Computed values

formula  symmetry  system  method  remark  result  experiment
Pb2SSe2Sn  P-3m1, trigonal  under biaxial strain of +1% in the (10-10) plane  BEEF-vdW  without LO-TO splitting  ω_max(Γ) 191 cm⁻¹  -
ordered ZnSe0.125Te0.875  P3m1, trigonal  under biaxial strain of -3% in the (10-10) plane  PBEsol  -  calculated lowest direct bandgap 0.603 eV  -
intermetallic MgPt2Ga  P4/mmm, tetragonal  -  PBEsol  without LO-TO splitting  ω_max(Γ) 304 cm⁻¹  -
intermetallic SrCd2Al3  P6/mmm, hexagonal  -  PBEsol  -  B_0 55 GPa  -
calcium zinc oxide (CaZn3O4)  P-4m2, tetragonal  -  BLYP  without LO-TO splitting  ω_max(Γ) 536 cm⁻¹  -
zirconium titanium vanadium sulfide (ZrTiV2S8)  C2/m, monoclinic  -  LDA  doubtful: it includes the strain energy of another functional's geometry  energy relative to the composition-weighted average of TiVS4 and ZrVS4 in their P2/m forms 9.948 meV atom⁻¹  -
Cl4H2KTl  I422, tetragonal  -  B3LYP  without LO-TO splitting  ω_max(Γ) 837 cm⁻¹  -
rubidium potassium gold phosphide (RbKAu4P2)  I-4, tetragonal  -  PBEsol  -  enthalpy of formation -0.33 eV/atom  -
8H-silicon carbide  -  +3% [1-100] uniaxial strain, lateral dimensions fixed  r2SCAN0  -  calculated lowest direct bandgap 4.727 eV  unstrained SiC (cubic, F-43m): smallest direct gap = 6.0 eV (300 K)
cesium sodium titanium telluride (Cs2Na2TiTe4)  C222, orthorhombic  -  HSE06  -  lattice constant a 7.281 Å; unit-cell parameter b 15.13 Å; cell length c 7.214 Å; mass per unit volume 3.636 g cm⁻³; average nearest-neighbor distance 3.014 Å  -
intermetallic Ti2PtAl3  P3m1, trigonal  -  r2SCAN  -  enthalpy of formation -0.35 eV/atom  -
molybdenum triboride (MoB3)  R-3m, rhombohedral  -  optB88-vdW  -  enthalpy of formation -0.31 eV/atom  -
ordered Sc0.2In0.8N  I4/m, tetragonal  -  MN12-SX  -  calculated energy band gap 1.09 eV  -
intermetallic Ta2Nb3W  R-3m, rhombohedral  -  PBEsol  -  density of states within about 0.2 eV of the Fermi energy 0.438 states/eV per atom; isotropic shear modulus μ (Hill approximation) 75.03 GPa; Young's modulus E in the Hill approximation 201.2 GPa; elastic stiffness constant C11 301.0 GPa; elastic stiffness constant C12 150.7 GPa; elastic stiffness constant C13 170.1 GPa  -
CdMg4SSe4  I-4m2, tetragonal  -  r2SCAN  -  lowest optical phonon frequency at Γ (imaginary shown as negative) 43.71 cm⁻¹; mean clamped-ion dielectric constant 4.513; long-wavelength refractive index n_∞ averaged over polarisation directions 2.124; Δn (n_e − n_o) -0.012  -
EuGe2-type barium disilicide  -  under biaxial strain of +1.5% in the (10-10) plane  PBEsol  -  lowest optical phonon frequency at Γ (imaginary shown as negative) 137.4 cm⁻¹  -
Zr2Cu3In2  R-3m  -  BEEF-vdW  -  calculated energy band gap 0.00 eV  -
intermetallic Y3Zn2Ga  C2/m, monoclinic  -  HSE06  -  volume per atom 23.0 Å³ per atom  -
RhPtAs  F-43m  -  r2SCAN  -  volume per atom 16.1 Å³ per atom  -
Mg2S2Se3TeZn4  P1, triclinic  -  PBEsol  -  volume per atom 23.3 Å³ per atom  -
Zn2Al7  P-31m  -  MS-B86bl  -  volume per atom 16.1 Å³ per atom  -
titanium niobium silicide (Ti2NbSi2)  P4/mbm, tetragonal  +3% [110] uniaxial strain, lateral dimensions fixed  PET-OMat-S (machine-learned potential)  -  lowest optical phonon frequency at Γ (imaginary shown as negative) 128.3 cm⁻¹  -
intermetallic La2ZnAl3  R-3m, rhombohedral  -  r2SCAN  -  lowest optical phonon frequency at Γ (imaginary shown as negative) 101.4 cm⁻¹  -
intermetallic Fe3Ga  Immm, orthorhombic  -  PBEsol+DMFT  -  maximum long-time d-shell magnetic moment in the paramagnetic phase 1.793 μB; largest instantaneous d-shell moment m_inst 2.342 μB  -